Simulation summary

According to r2SCAN+rVV10, C8H16BaN4O9S2 (P-1) has a ΔE_hull of 99 meV per atom, a cohesive energy (E_coh) of 4.59 eV/atom and a density ρ of 2.17 g cm⁻³. According to r²SCAN, TaNi₁₄Sn (#123) has a density of states at the Fermi level with spin-orbit coupling of 1.08 per eV per atom.